rev-vdW-DF2 gives Al(CH3)Cl2 adsorbed on Al/Ir-terminated IrAl(110) (remark: this method missed its lab check on binding energies) a Gibbs adsorption energy within the harmonic approximation at 200 °C and 10 Pa of -0.61 eV, a Gibbs adsorption energy within the harmonic approximation at 300 °C and 10 Pa of -0.34 eV and a Gibbs adsorption energy within the harmonic approximation at 400 °C and 10 Pa of -0.08 eV. harmonic transition-state theory on r2SCAN+rVV10//rev-vdW-DF2 gives the reaction SiCl3* → SiCl2* + Cl* on Rh(211) (remark: the same calculation in rev-vdW-DF2 missed its lab check on barriers; no saddle was found on the path; the slab's lower magnetic state isn't used) a log10 of the forward rate constant in s⁻¹ at 200 °C of 11.5, a log10 of the forward rate constant in s⁻¹ at 300 °C of 11.8, a log10 of the forward rate constant in s⁻¹ at 400 °C of 12.1 and a 300 °C reverse rate constant per site at unit coverages, log10(k/s⁻¹) of 1.7. transition-state theory on HSE06-D3(BJ)//r2SCAN+rVV10 gives the reaction N-H* + N-AlMe2* → (N)2AlMe* + CH4 (later ligand exchange; following N-H* + AlMe3 → N-AlMe2* + CH4; the grafted Al is bonded to one N and one NH2 of the surface) on AlN(10-10) with Al-NH$_2$ and N-H surface groups, one on each top Al and N atom (0.93 nm² slab cell) (remark: r2SCAN+rVV10 missed its lab check on barriers; a higher saddle may lie on the way; a lower path may exist) a common logarithm of the reaction rate constant over the barrier (s⁻¹) at T = 100 °C of -7.5, a common logarithm of the reaction rate constant over the barrier (s⁻¹) at T = 200 °C of -3.2, a common logarithm of the reaction rate constant over the barrier (s⁻¹) at T = 300 °C of -0.4 and a common logarithm of the reaction rate constant over the barrier (s⁻¹) at T = 400 °C of 1.6. RPBE-D3//r2SCAN+rVV10 gives NF3 adsorbed on fluorinated wurtzite ZnO(10-10), with 11.9 F per nm² (coverage 0.75 per nm², intact) (remark: not checked against measurements; the surface is metastable, as it has a lower form; at best metastable, as a reacted form is lower in r2SCAN+rVV10) an adsorbate binding energy E$_b$ (more negative = stronger binding) of -0.02 eV. HSE06 predicts that Zn on Si's site in zinc-blende SiGe (F-43m) (an ordered alloy, in its lowest form at each charge) (remark: not checked against measurements) has a relaxation volume ΔV$_{rel}$ of the -2 charge state, Fermi energy at the valence band edge of 3.8 Å3, a charge-state -2 relaxation volume, Fermi level pinned to the conduction band edge of 9.5 Å3, a rate of change of the formation energy with equibiaxial tensile strain in (001), charge -2, Fermi level at the top of the valence band of -26 meV/% and a linear coefficient of E$_f$(ε) for uniaxial stress in the [110] direction, ε > 0 in tension, charge state -2, ε$_F$ at the VBM of -13 meV/%. scalar-relativistic LDA predicts that a pair of neutral Se and Ir atoms in vacuum (lowest electronic state found, relative to the separated-atom limit) (remark: not checked against measurements) has an interaction potential at an internuclear distance of 0.8 Å of 534.0 eV, an interaction potential at an internuclear distance of 0.9 Å of 326.8 eV and an interaction potential at an internuclear distance of 1 Å of 201.8 eV. LAK on r2SCAN geometries predicts that an H atom (of a hydroxyl; nearest O at 0.978 and 1.90 Å; its O has Ga at 1.87 Å (which has 5 O), In at 2.19 Å (5 O)) at interstitial H (charge +1; as a hydroxyl; nearest metals Ga at 2.4 Å, Ga at 2.5 Å, In at 2.7 Å, Ga at 2.8 Å and Ga at 3.0 Å) in amorphous indium gallium oxide with an atomic In:Ga ratio of 1:5 (remark: such values missed their lab check, which had only other elements; a learned potential made the glass) has a ²H quadrupolar coupling constant (C_Q) of 0.255 MHz and an EFG asymmetry parameter η of 0.06. TASK on r2SCAN geometries predicts that ZnO (hexagonal, P63mc) with 2.78% Sn occupancy on the Zn site (1.2×10²¹ cm⁻³) (periodic dopants in the neutral charge state, lattice vectors of the r2SCAN-relaxed undoped host, spin-orbit effects omitted) (remark: not checked against measurements; the conduction band edge is ill-defined) has an energy of the lowest split conduction-band-edge level in the doped crystal relative to the undoped edge of -0.684 eV, a CB-edge spectral weight in the lowest split level of 68 %, a change in energy on doping of the second-lowest level arising from the conduction band edge splitting of 0.927 eV and an unfolded spectral weight of the second-lowest component of the split conduction band minimum of 31 %. r2SCAN predicts that an O atom (bonded to 1 In, 1 Ga and 1 Zn; 2.94 Å from the defect) at an O vacancy holding one H (charge -1; as H on metal; the missing O was bonded to 3 Ga; nearest metals Ga at 1.4 Å, In at 2.1 Å, Zn at 2.4 Å, Ga at 3.3 Å and Ga at 3.4 Å) in non-crystalline In–Ga–Zn oxide with [In]:[Ga]:[Zn] = 1:3:2 (remark: such values missed their lab check; a learned potential made the glass; metals trap two of the electrons, and in HSE06 such forms are almost never as stable as charge +1) has a ¹⁷O NMR quadrupolar coupling parameter C_Q of 5.12 MHz and an EFG asymmetry parameter η of 0.28. ωB97M-V//ωB97X-D3(BJ) gives the appearance of Br⁺ from gaseous IrBr(CO) under electron impact (co-products: Ir(CO) + 2 e⁻) (remark: not checked against measurements) a thermochemical threshold at 0 K of 14.60 eV. transition-state theory on optB88-vdW//r2SCAN+rVV10 gives the reaction [C6H6N]* + Ru(tmm)(CO)3 → [C6H6N]Ru(tmm)(CO)2* + CO (Ru(tmm)(CO)3 = tricarbonyl(trimethylenemethane)ruthenium) at a full inhibitor layer of aniline (bound by aniline + OH* → C6H6N* + H2O; 3.8 per nm²) on model ruthenium native oxide, disordered RuO$_2$ on Ru(0001), OH density 3.8 per nm² (1.57 nm² supercell, gas pressure 10 Pa) (remark: not checked against measurements; from a constrained structure, not a true saddle; its electronic state is in doubt; one patch of a glass that a learned potential made; the final products' energy is unknown; with estimated vibrations) a log10 of the site-normalized net reaction rate in s⁻¹ at 150 °C, with competing channels neglected of -35.5, a log10 of the site-normalized net reaction rate in s⁻¹ at 250 °C, with competing channels neglected of -29.0 and a log10 of the site-normalized net reaction rate in s⁻¹ at 350 °C, with competing channels neglected of -24.5. r2SCAN+rVV10//rev-vdW-DF2 predicts that the reaction ScI$_3$* + H* → ScI$_2$* + HI* on the Al/Sc-terminated Al$_3$Sc(111) surface (remark: this method puts whole depositions too far uphill) has an energy of reaction with all species adsorbed separately of 2.62 eV. DD-RSH-CAM gives $\mathrm{P_{i}}$ in GeSi$_3$ (P-4m2) (ordered phase of the alloy) (remark: a lower state may be missing; this method missed its lab check) a highest thermodynamically stable charge state of 1 e and a lowest stable charge state q of -1 e. CCSD(T)//ωB97X-D3(BJ) gives ion-pair dissociation of gaseous SeBr into Se⁺ and Br⁻ by electron impact (remark: not checked against measurements) a thermochemical threshold at 0 K of 8.54 eV. LAK on r2SCAN geometries predicts that an O atom (neighbours Zn at 1.88 Å (which has 3 O), Zn at 1.96 Å (4 O), Zn at 2.03 Å (4 O), Zn at 2.08 Å (4 O); 2.53 Å from the defect) with the most spin in its sphere at interstitial H (charge 0; as H on metal; nearest metals Zn at 1.7 Å, Zn at 1.7 Å, Zn at 2.8 Å, Zn at 3.0 Å and Zn at 3.1 Å) in non-crystalline In–Ga–Zn oxide with [In]:[Ga]:[Zn] = 1:3:6 (remark: a learned potential made the glass; the structure isn't a minimum in HSE06; this form is never the stable one in HSE06) has an integrated s spin density within the atom's PAW sphere of 0.005 electrons and an α minus β p-electron population in the atom's PAW sphere of 0.237 electrons. LDA + Kubo-Greenwood on PBEsol geometries predicts that random substitution of rhodium by silicon in Rh$_2$Si (Pnma) (6.2 defects per 100 lattice sites, i.e. 9% of the Rh sublattice, static lattice, directionally averaged) (remark: not checked against measurements; the perfect host distorts too) has a ρ$_{res}$ of 162 μΩ-cm and a residual electrical resistivity normalized by defect concentration of 26 μΩ cm per % of sites. transition-state theory on optB88-vdW//r2SCAN+rVV10 gives the reaction MoCl5 → MoCl4* + Cl* at a full inhibitor layer of aniline (bound by aniline + OH* → C6H6N* + H2O; 4.5 per nm²) on amorphous Al$_2$O$_3$ film surface with an areal OH density of 7.2/nm² (1.11 nm² supercell, gas pressure 10 Pa) (remark: not checked against measurements; a structure isn't fully relaxed; from a constrained structure, not a true saddle; one patch of a glass that a learned potential made; the slab has a lower form; with estimated vibrations) a log10 of the rate constant from the adsorbed state in s⁻¹ at 400 °C of -19.3. HSE06 gives Zr on Li's site in ferroelectric LiNbO3 (R3c) (with the pure elements as reservoirs) (remark: a hybrid suits this metal reservoir poorly; not checked against measurements) an energy of defect formation with the Fermi level at the gap centre of -5.35 eV, a thermodynamically stable charge state at E$_F$ = E$_{VBM}$ + E$_g$/2 of 3 e, a defect formation energy at the valence band maximum (q = +3) of -13.20 eV and a defect formation energy at the valence band maximum (q = +2) of -8.82 eV. HSE06 gives Ru substituting for Pt in free-standing monolayer 1T-PtS$_2$ (remark: such sites, shapes and spins missed their lab check) a net magnetic moment from spin at q = +1 of 3 μ_B, a nearest-neighbor distance of the Ru atom (to S) in the +1 charge state of 2.34 Å, a Bader net charge on ruthenium in charge state +1 of 1.06 e, a net magnetic moment from spin at q = 0 of 2 μ_B, a nearest-neighbor distance of the Ru atom (to S) in the 0 charge state of 2.38 Å and a Bader net charge on ruthenium in charge state 0 of 1.03 e. rev-vdW-DF2 predicts that the formation of SiHCl$_2$* and H* from SiH$_2$Cl$_2$* on the Ni/Si-terminated NiSi(111) slab at an initial coverage of 2.6 Si* per nm² (simulation cell of 1.16 nm² in the surface plane) (remark: this method missed its lab check on clean surfaces' barriers) has an E$_a$ from the adsorbed reactant of 0.30 eV, a reverse activation barrier from the separately adsorbed products of 0.99 eV and a transition-state energy referenced to the vapor-phase reactant of -0.10 eV. r2SCAN+rVV10 gives (Zn, La) co-substituted perovskite SrTiO$_3$ (1 Zn on Ti sites and 2 La on Sr sites per 4 formula units) (stress-free P1 cell, most stable ordering found, pseudocubic frame with a ≤ b ≤ c) (remark: not checked against measurements; omits the quantum motion that keeps real SrTiO3 non-polar; includes local shifts around the defects) an average polar shift of Ti in the a direction of 0.001 Å, a mean Ti polar displacement along the b axis of 0.061 Å and an average Ti polar off-centering along c of 0.034 Å. LAK gives TaNi2TeSe (Pnma) (r2SCAN structure, axes b < a < c) (remark: without dispersion, so weakly bound layers or chains may lie too far apart) a (ρ₀λ)_a, constant mean free path of 13.1 ×10⁻¹⁶ Ω m², a resistivity–mean free path product for transport along b, constant-λ approximation of 16.5 ×10⁻¹⁶ Ω m², a resistivity–mean free path product for transport along c, constant-λ approximation of 732 ×10⁻¹⁶ Ω m² and a resistivity-mean free path product ρλ in the constant-λ approximation (from the orientationally averaged conductivity) of 21.7 ×10⁻¹⁶ Ω m². PBEsol ΔSCF on HSE06 geometries gives an O atom (bonded to 2 Ge at 1.75 to 1.76 Å with an angle of 131°; 5.4 Å into the amorphous GeO2 from the interface) in a stack of nitrided GeO2 on Ge(001) (remark: atoms' shifts narrowly missed their lab check; one small model of the interface; a final state kept from drawing electrons into an empty level) an O 1s chemical shift from the average binding energy in the bulk-like region of the amorphous GeO$_2$ of 0.22 eV, an O 1s binding energy shift without final-state screening, measured from the average line inside the amorphous GeO$_2$ of 0.24 eV and a final-state contribution to the O 1s core-level shift relative to the mean line inside the amorphous GeO$_2$ of -0.02 eV. scalar-relativistic r2SCAN gives a pair of neutral Cu and Br atoms in vacuum (spin treatment: unrestricted, state: lowest found) a 2M_S at R = 2 Å of 0.00.